Relaxed structures from a DFT study of B on Ga's site at the Sb core of the 90° Shockley partial in GaSb (F-43m)

They can include metastable forms and reference structures, such as a clean host or a free molecule. Learned potentials proposed many of the starting structures, and made any amorphous part.

The defect in the dipole's cell (BGa287Sb288), relaxed in r2SCAN:
576
Lattice="21.2393 -21.3152 0.0118 23.7565 21.3152 -0.032 0 0 17.3492" pbc="T T T"
Sb 22.11 -18.207 0.014
Ga 24.588 -17.311 0.011
Sb 24.486 -14.654 0.008
Sb 16.972 -14.641 0.011
Ga 19.484 -13.751 0.014
Ga 26.953 -13.722 0.001
Sb 11.897 -11.157 0.046
Sb 19.442 -11.091 0.01
Sb 26.919 -11.08 -0.001
Ga 21.953 -10.207 0.007
Sb 29.426 -7.567 -0.007
Sb 21.986 -7.547 0.007
Ga 16.982 -6.654 0.002
Ga 24.495 -6.655 0.003
Ga 31.915 -6.704 0.015
Ga 9.307 -6.63 0.019
Sb 31.962 -4.053 0.012
Sb 9.214 -3.964 0.019
Sb 17.107 -3.991 -0.004
Sb 24.618 -3.994 0.003
Ga 4.144 -3.103 0.018
Ga 19.658 -3.11 0.001
Ga 27.13 -3.093 -0.005
Sb 20.015 -0.462 0.001
Ga 1.221 0.45 0.038
Sb 22.861 3.105 -0.003
Sb 30.535 3.095 -0.016
Sb 15.517 3.232 -0.002
Ga 25.388 4.012 -0.003
Ga 40.768 4.017 0.04
Ga 17.995 4.054 0
Sb 33.103 6.598 0.026
Sb 18.065 6.687 0.003
Sb 25.501 6.67 -0.002
Ga 35.654 7.438 0.033
Ga 28.023 7.549 0.004
Ga 20.549 7.566 -0.004
Sb 20.571 10.213 0
Sb 28.062 10.213 -0.001
Ga 15.606 11.045 0.022
Ga 23.057 11.113 -0.008
Ga 30.58 11.096 0.014
Sb 23.018 13.77 -0.009
Sb 30.555 13.765 -0.004
Ga 18.052 14.57 -0.018
Ga 25.511 14.659 -0.012
Sb 25.404 17.317 -0.018
Ga 20.387 18.208 -0.01
Sb 3.765 -0.448 0.1
Ga 8.598 0.425 0.078
Ga 33.165 3.912 0.111
Sb 15.58 13.682 0.064
Ga 34.458 -3.266 0.183
Sb 38.199 3.16 0.235
Ga 14.95 0.672 0.341
Sb 34.972 -0.685 0.683
Ga 12.659 0.658 1.338
Sb 37.593 -0.693 1.92
Sb 13.229 -3.866 2.002
Sb 11.876 3.15 2.021
Sb 30.624 -11.103 2.143
Ga 13.175 -6.555 2.095
Ga 15.86 -3.049 2.142
Sb 31.176 -0.46 2.124
Ga 26.289 0.462 2.091
Ga 42.506 0.478 2.145
Ga 7.025 4.05 2.121
Ga 14.287 4.145 2.132
Ga 9.414 7.585 2.095
Ga 24.116 18.198 2.149
Sb 18.383 -18.186 2.182
Ga 20.875 -17.288 2.184
Sb 20.753 -14.638 2.178
Sb 28.187 -14.626 2.152
Ga 15.629 -13.865 2.181
Ga 23.247 -13.754 2.174
Sb 15.63 -11.158 2.172
Sb 23.204 -11.098 2.171
Ga 33.123 -10.293 2.158
Ga 10.631 -10.18 2.193
Ga 18.158 -10.237 2.181
Ga 25.694 -10.2 2.171
Sb 33.109 -7.667 2.163
Sb 18.204 -7.556 2.187
Sb 10.639 -7.48 2.18
Sb 25.723 -7.546 2.169
Ga 20.734 -6.669 2.178
Ga 28.218 -6.663 2.16
Sb 5.453 -3.969 2.196
Sb 20.866 -4.002 2.183
Sb 28.323 -4.003 2.162
Ga 37.998 -3.3 2.167
Ga 23.394 -3.096 2.167
Ga 30.821 -3.126 2.187
Ga 7.963 -3.026 2.231
Sb 16.415 -0.433 2.243
Sb 23.736 -0.445 2.15
Ga 18.907 0.446 2.201
Sb 4.587 3.098 2.17
Sb 19.151 3.102 2.171
Sb 26.652 3.108 2.15
B 36.987 3.895 2.183
Ga 21.648 4.002 2.168
Ga 29.229 3.966 2.158
Sb 36.902 6.297 2.162
Sb 29.3 6.642 2.161
Sb 21.762 6.658 2.166
Sb 14.35 6.755 2.167
Ga 31.845 7.503 2.206
Ga 16.845 7.561 2.173
Ga 24.26 7.565 2.166
Sb 16.852 10.193 2.187
Sb 24.301 10.225 2.165
Sb 31.87 10.197 2.179
Ga 19.327 11.089 2.17
Ga 26.806 11.118 2.165
Sb 19.287 13.736 2.169
Sb 26.784 13.781 2.161
Ga 21.757 14.647 2.16
Ga 29.294 14.682 2.167
Sb 21.643 17.303 2.151
Sb 23.766 20.855 2.162
Ga 35.582 -6.823 2.273
Ga 5.079 0.455 2.251
Sb 34.59 3.107 2.285
Sb 35.55 -4.193 2.37
Sb 7.672 -0.362 2.415
Ga 33.646 0.533 2.623
Sb 12.669 -0.384 3.871
Ga 38.589 0.514 4.144
Sb 38.174 3.183 4.1
Ga 12.081 -2.979 4.226
Sb 41.183 -0.437 4.235
Ga 29.895 0.458 4.225
Ga 10.67 4.102 4.221
Sb 10.654 6.731 4.249
Sb 16.969 -14.655 4.345
Sb 24.48 -14.656 4.344
Ga 19.482 -13.764 4.345
Ga 26.959 -13.769 4.336
Sb 11.897 -11.165 4.331
Sb 19.445 -11.104 4.342
Sb 26.907 -11.122 4.335
Ga 29.389 -10.252 4.318
Ga 14.391 -10.176 4.324
Ga 21.955 -10.217 4.339
Sb 21.991 -7.558 4.338
Sb 29.384 -7.619 4.328
Sb 14.411 -7.479 4.3
Ga 31.883 -6.846 4.331
Ga 24.494 -6.656 4.334
Sb 31.886 -4.227 4.328
Sb 24.617 -3.999 4.329
Ga 19.623 -3.088 4.347
Ga 27.122 -3.103 4.324
Sb 27.404 -0.448 4.297
Ga 1.243 0.46 4.329
Sb 15.436 3.098 4.276
Sb 22.876 3.106 4.332
Sb 30.499 3.065 4.33
Sb 8.201 3.223 4.324
Ga 17.923 3.983 4.333
Ga 25.405 4.007 4.32
Ga 40.768 4.003 4.265
Sb 18.034 6.637 4.339
Sb 25.517 6.673 4.326
Ga 35.651 7.427 4.303
Ga 20.522 7.533 4.333
Ga 13.126 7.596 4.335
Ga 28.041 7.563 4.324
Sb 13.116 10.22 4.339
Sb 20.557 10.186 4.333
Sb 28.087 10.236 4.326
Ga 23.042 11.097 4.333
Ga 30.611 11.143 4.335
Sb 23.006 13.755 4.328
Sb 30.62 13.831 4.328
Ga 18.051 14.593 4.349
Ga 25.497 14.644 4.326
Sb 25.381 17.299 4.319
Ga 20.394 18.223 4.309
Sb 22.119 -18.203 4.351
Ga 24.598 -17.305 4.353
Ga 16.956 -6.616 4.351
Ga 9.392 -6.509 4.356
Sb 39.214 -4.075 4.363
Sb 17.048 -3.942 4.361
Sb 9.414 -3.796 4.359
Ga 4.111 -3.117 4.351
Sb 3.752 -0.458 4.353
Sb 19.995 -0.441 4.421
Ga 15.155 0.425 4.391
Ga 22.545 0.455 4.357
Ga 33.154 3.896 4.419
Sb 33.097 6.587 4.403
Ga 15.616 11.031 4.365
Sb 15.6 13.658 4.405
Ga 34.293 -3.279 4.535
Ga 8.787 0.656 4.69
Sb 33.819 -0.679 5.063
Ga 11.07 0.646 5.693
Sb 31.162 -0.66 6.254
Sb 37.678 -0.459 6.416
Ga 42.468 0.461 6.409
Sb 11.816 3.136 6.37
Ga 9.427 7.572 6.439
Sb 18.302 -18.204 6.485
Ga 20.817 -17.313 6.501
Sb 20.733 -14.655 6.518
Sb 28.187 -14.615 6.52
Ga 23.232 -13.772 6.515
Ga 15.704 -13.743 6.511
Sb 15.675 -11.074 6.494
Sb 23.188 -11.115 6.512
Sb 30.632 -11.105 6.484
Ga 10.636 -10.202 6.505
Ga 18.197 -10.197 6.508
Ga 25.679 -10.222 6.501
Ga 33.118 -10.249 6.519
Sb 25.699 -7.571 6.505
Sb 33.112 -7.621 6.528
Sb 10.641 -7.496 6.514
Sb 18.233 -7.535 6.502
Ga 20.757 -6.657 6.505
Ga 28.192 -6.708 6.499
Ga 13.171 -6.562 6.49
Sb 28.259 -4.064 6.501
Sb 5.426 -4.004 6.51
Sb 20.884 -3.999 6.5
Sb 13.218 -3.869 6.481
Ga 30.749 -3.262 6.476
Ga 7.923 -3.055 6.506
Ga 23.412 -3.098 6.5
Ga 37.964 -3.136 6.497
Sb 23.764 -0.45 6.511
Ga 26.274 0.482 6.486
Sb 4.589 3.112 6.511
Sb 19.128 3.091 6.505
Sb 26.646 3.124 6.492
Ga 14.303 4 6.462
Ga 21.64 3.988 6.496
Ga 29.209 4.004 6.473
Ga 37.026 3.995 6.454
Ga 7.037 4.064 6.521
Sb 14.328 6.65 6.482
Sb 21.756 6.65 6.5
Sb 29.287 6.668 6.5
Sb 36.951 6.657 6.506
Ga 16.814 7.523 6.509
Ga 24.259 7.549 6.495
Ga 31.822 7.543 6.539
Sb 16.84 10.165 6.531
Sb 24.298 10.21 6.497
Sb 31.862 10.221 6.512
Ga 19.323 11.059 6.503
Ga 26.804 11.097 6.496
Sb 19.296 13.705 6.502
Sb 26.772 13.759 6.492
Ga 21.756 14.651 6.493
Ga 29.279 14.652 6.49
Sb 21.645 17.312 6.482
Ga 24.119 18.211 6.485
Sb 23.783 20.873 6.459
Ga 35.597 -6.791 6.577
Sb 35.573 -4.156 6.643
Ga 15.812 -3.01 6.554
Sb 7.333 -0.439 6.613
Ga 4.853 0.45 6.558
Ga 18.68 0.449 6.58
Sb 34.52 3.062 6.639
Sb 16.075 -0.349 6.737
Ga 35.245 0.494 6.953
Sb 11.07 -0.416 8.204
Ga 30.144 0.452 8.54
Sb 14.447 -7.517 8.639
Sb 39.201 -4.085 8.647
Ga 11.712 -3.01 8.551
Sb 27.557 -0.454 8.593
Sb 41.384 -0.462 8.627
Ga 38.906 0.449 8.555
Sb 30.479 3.094 8.635
Sb 38.341 3.073 8.642
Ga 10.681 4.082 8.559
Sb 10.646 6.71 8.606
Ga 13.13 7.553 8.647
Sb 22.09 -18.207 8.678
Ga 24.574 -17.313 8.681
Sb 24.483 -14.656 8.683
Sb 16.972 -14.635 8.686
Ga 19.482 -13.747 8.689
Ga 26.951 -13.723 8.676
Sb 11.885 -11.1 8.696
Sb 19.445 -11.086 8.684
Sb 26.919 -11.08 8.673
Ga 14.408 -10.194 8.668
Ga 21.955 -10.205 8.68
Ga 29.411 -10.211 8.652
Sb 29.427 -7.565 8.668
Sb 21.987 -7.545 8.681
Ga 24.494 -6.655 8.676
Ga 31.918 -6.701 8.689
Ga 9.309 -6.634 8.685
Ga 16.986 -6.646 8.674
Sb 9.214 -3.967 8.69
Sb 17.109 -3.985 8.668
Sb 24.615 -3.994 8.675
Sb 31.968 -4.049 8.687
Ga 4.143 -3.102 8.691
Ga 19.66 -3.107 8.673
Ga 27.125 -3.095 8.666
Sb 20.018 -0.459 8.674
Ga 1.216 0.451 8.706
Ga 22.532 0.459 8.655
Sb 8.261 3.103 8.661
Sb 22.867 3.106 8.666
Sb 15.519 3.231 8.673
Ga 33.074 3.915 8.746
Ga 25.395 4.012 8.661
Ga 40.835 4.021 8.661
Ga 17.998 4.053 8.675
Sb 33.098 6.606 8.699
Sb 18.066 6.687 8.679
Sb 25.502 6.67 8.67
Ga 28.025 7.547 8.673
Ga 35.628 7.523 8.673
Ga 20.55 7.566 8.672
Sb 13.123 10.181 8.655
Sb 20.572 10.214 8.677
Sb 28.064 10.211 8.671
Ga 15.606 11.048 8.697
Ga 23.058 11.113 8.666
Ga 30.582 11.097 8.685
Sb 15.581 13.686 8.738
Sb 23.018 13.769 8.663
Sb 30.555 13.766 8.669
Ga 18.048 14.587 8.656
Ga 25.511 14.659 8.662
Sb 25.402 17.316 8.654
Ga 20.4 18.189 8.658
Sb 3.761 -0.447 8.772
Ga 8.596 0.424 8.754
Ga 34.467 -3.257 8.861
Ga 14.951 0.671 9.015
Sb 34.988 -0.679 9.371
Ga 12.661 0.657 10.013
Sb 37.624 -0.643 10.597
Sb 13.231 -3.862 10.677
Sb 11.878 3.149 10.696
Sb 28.185 -14.627 10.827
Ga 23.242 -13.757 10.848
Sb 15.653 -11.104 10.847
Sb 23.201 -11.101 10.845
Sb 30.624 -11.102 10.817
Ga 33.124 -10.288 10.832
Ga 25.691 -10.205 10.845
Sb 33.113 -7.662 10.838
Sb 25.716 -7.552 10.843
Ga 28.21 -6.674 10.835
Ga 13.177 -6.551 10.769
Sb 28.305 -4.017 10.836
Ga 38.005 -3.259 10.843
Ga 23.396 -3.092 10.841
Ga 15.862 -3.046 10.816
Sb 31.106 -0.497 10.794
Sb 23.734 -0.442 10.824
Ga 26.285 0.462 10.766
Ga 42.509 0.477 10.816
Sb 4.573 3.097 10.845
Sb 19.157 3.102 10.846
Sb 26.642 3.109 10.825
Ga 36.937 3.86 10.844
Ga 7.015 4.048 10.796
Ga 21.657 4 10.842
Ga 29.21 3.97 10.834
Ga 14.288 4.145 10.806
Sb 29.297 6.644 10.836
Sb 36.887 6.569 10.832
Sb 21.765 6.657 10.84
Sb 14.351 6.755 10.841
Ga 9.413 7.585 10.769
Ga 16.845 7.562 10.847
Ga 24.263 7.564 10.84
Sb 24.303 10.225 10.839
Ga 19.325 11.096 10.844
Ga 26.81 11.116 10.839
Sb 19.284 13.745 10.843
Sb 26.785 13.78 10.835
Ga 21.759 14.64 10.835
Ga 29.295 14.681 10.842
Sb 21.648 17.292 10.825
Ga 24.117 18.197 10.823
Sb 23.769 20.855 10.835
Sb 18.372 -18.189 10.855
Ga 20.864 -17.293 10.858
Sb 20.748 -14.641 10.852
Ga 15.659 -13.791 10.856
Ga 10.624 -10.164 10.868
Ga 18.178 -10.206 10.856
Sb 10.638 -7.468 10.855
Sb 18.214 -7.533 10.861
Ga 35.587 -6.813 10.948
Ga 20.743 -6.657 10.852
Sb 5.452 -3.969 10.87
Sb 20.869 -3.994 10.857
Ga 30.799 -3.155 10.859
Ga 7.964 -3.031 10.906
Sb 16.418 -0.431 10.918
Ga 18.911 0.446 10.876
Ga 5.072 0.454 10.926
Ga 31.841 7.508 10.88
Sb 16.852 10.195 10.861
Sb 31.869 10.202 10.853
Sb 35.564 -4.182 11.047
Sb 34.291 3.011 10.965
Sb 7.668 -0.365 11.09
Ga 33.549 0.447 11.283
Sb 12.671 -0.384 12.546
Ga 12.082 -2.98 12.902
Sb 41.225 -0.459 12.921
Ga 29.878 0.448 12.917
Ga 38.657 0.465 12.884
Sb 15.439 3.098 12.95
Ga 10.668 4.103 12.893
Sb 10.653 6.732 12.922
Sb 22.098 -18.203 13.037
Ga 24.583 -17.309 13.032
Sb 24.476 -14.659 13.018
Sb 16.968 -14.649 13.018
Ga 19.48 -13.76 13.019
Ga 26.956 -13.771 13.011
Sb 11.885 -11.11 13.03
Sb 19.448 -11.099 13.017
Sb 26.905 -11.125 13.009
Ga 29.387 -10.255 12.993
Ga 14.397 -10.159 13.006
Ga 21.957 -10.216 13.014
Sb 21.991 -7.556 13.013
Sb 29.381 -7.622 13.003
Sb 14.413 -7.466 12.979
Ga 31.88 -6.85 13.007
Ga 24.493 -6.657 13.01
Ga 16.96 -6.608 13.028
Ga 9.393 -6.513 13.04
Sb 31.883 -4.233 13.003
Sb 39.21 -4.055 13.045
Sb 24.612 -4 13.005
Sb 17.05 -3.935 13.038
Sb 9.415 -3.799 13.037
Ga 4.11 -3.116 13.027
Ga 19.626 -3.084 13.023
Ga 27.116 -3.106 13.001
Sb 3.746 -0.457 13.031
Sb 27.389 -0.451 12.978
Ga 1.235 0.461 13.009
Ga 22.549 0.456 13.035
Sb 22.881 3.106 13.011
Sb 30.44 3.064 13.031
Sb 38.309 3.104 13.035
Sb 8.199 3.222 12.996
Ga 17.926 3.983 13.007
Ga 25.41 4.008 13.005
Ga 40.83 4.008 12.99
Sb 18.035 6.638 13.013
Sb 25.518 6.673 13.003
Ga 20.523 7.533 13.006
Ga 35.629 7.507 13.009
Ga 13.126 7.598 13.008
Ga 28.041 7.561 13.003
Sb 13.117 10.221 13.013
Sb 20.558 10.187 13.004
Sb 28.089 10.235 13.004
Ga 15.617 11.033 13.039
Ga 23.043 11.097 13.009
Ga 30.613 11.144 13.014
Sb 23.006 13.755 13.006
Sb 30.62 13.832 13.005
Ga 18.048 14.609 13.024
Ga 25.497 14.644 13.001
Sb 25.379 17.3 12.996
Ga 20.407 18.206 12.99
Sb 19.997 -0.438 13.098
Ga 15.156 0.426 13.066
Ga 33.056 3.9 13.136
Sb 33.092 6.595 13.08
Sb 15.602 13.661 13.08
Ga 34.292 -3.288 13.211
Ga 8.786 0.655 13.363
Sb 33.805 -0.695 13.734
Ga 11.07 0.646 14.366
Sb 31.158 -0.666 14.938
Sb 11.816 3.137 15.042
Ga 30.744 -3.268 15.15
Sb 37.686 -0.454 15.141
Ga 42.469 0.464 15.106
Ga 14.303 4 15.134
Ga 9.427 7.572 15.113
Sb 23.782 20.873 15.146
Sb 18.3 -18.202 15.221
Ga 20.815 -17.313 15.21
Sb 20.732 -14.655 15.192
Sb 28.187 -14.616 15.194
Ga 23.231 -13.773 15.19
Ga 15.704 -13.743 15.187
Sb 15.675 -11.074 15.171
Sb 23.187 -11.115 15.187
Sb 30.632 -11.105 15.159
Ga 10.637 -10.202 15.218
Ga 18.197 -10.197 15.183
Ga 25.678 -10.223 15.176
Ga 33.118 -10.249 15.194
Sb 25.697 -7.572 15.18
Sb 33.112 -7.621 15.203
Sb 10.641 -7.496 15.207
Sb 18.232 -7.535 15.178
Ga 20.757 -6.657 15.181
Ga 28.19 -6.711 15.174
Ga 13.171 -6.562 15.172
Sb 28.255 -4.067 15.176
Sb 5.426 -4.004 15.185
Sb 20.884 -3.999 15.177
Sb 13.218 -3.869 15.158
Ga 7.923 -3.055 15.183
Ga 23.412 -3.098 15.178
Ga 37.966 -3.132 15.198
Ga 15.813 -3.01 15.231
Sb 23.764 -0.45 15.192
Ga 4.852 0.45 15.234
Ga 26.274 0.482 15.173
Sb 4.589 3.112 15.185
Sb 19.128 3.091 15.181
Sb 26.643 3.124 15.187
Ga 21.64 3.988 15.173
Ga 29.205 4.005 15.19
Ga 7.037 4.064 15.194
Sb 14.328 6.651 15.156
Sb 21.756 6.65 15.175
Sb 29.286 6.669 15.184
Sb 36.951 6.656 15.176
Ga 16.814 7.523 15.182
Ga 24.259 7.549 15.172
Ga 31.822 7.543 15.219
Sb 16.84 10.165 15.204
Sb 24.298 10.21 15.173
Sb 31.862 10.222 15.194
Ga 19.323 11.058 15.174
Ga 26.804 11.098 15.172
Sb 19.296 13.705 15.171
Sb 26.772 13.759 15.168
Ga 21.756 14.652 15.174
Ga 29.279 14.652 15.167
Sb 21.645 17.314 15.171
Ga 24.119 18.211 15.165
Ga 35.599 -6.792 15.252
Sb 35.575 -4.158 15.319
Sb 7.333 -0.439 15.288
Ga 18.68 0.449 15.257
Sb 34.515 3.06 15.304
Ga 37.024 3.996 15.276
Sb 16.076 -0.349 15.413
Ga 35.24 0.491 15.612
Sb 11.07 -0.416 16.877
Ga 11.711 -3.009 17.227
Ga 30.162 0.457 17.231
Ga 10.683 4.083 17.231
Ga 14.404 -10.21 17.35
Ga 29.411 -10.212 17.327
Sb 14.445 -7.53 17.318
Sb 39.206 -4.105 17.326
Sb 27.572 -0.453 17.274
Sb 41.346 -0.434 17.315
Ga 22.529 0.458 17.333
Ga 38.858 0.519 17.303
Sb 8.264 3.104 17.332
Sb 10.646 6.71 17.28
Ga 13.13 7.552 17.321
Sb 13.123 10.18 17.33
